Calculated properties

[DFT-PBEsol] Ga3Pt2Y2 [P-1]: mean density of states in a window of roughly ±0.4 eV centred on E_F = 0.544 states/eV per atom